Computed values

formula & symmetry & system & method & remark & net magnetic moment μ [Bohr magnetons per atom] \\
\hline
Pt2Co4Ni3IrAl10 & Cm, No. 8 & - & DFT (PBEsol) & - & 0.1 \\
Fe5Sb2As2 & Imm2, No. 44 & - & r2SCAN meta-GGA & - & 1.4 \\
(11-20)-oriented FeCo4Ni surface & P3m1, No. 156 & 7.4 Å slab & HSE06 hybrid DFT & doubtful: the cells may differ in a second way, such as a distortion that only some of them made, so their differences needn't come from the stated change & 2.0 \\
(100)-oriented MgMnSi surface & P4/nmm, No. 129 & 9.5 Å slab & HSE06 hybrid DFT & doubtful: the result may owe much to the strain of another method's geometry & 1.2 \\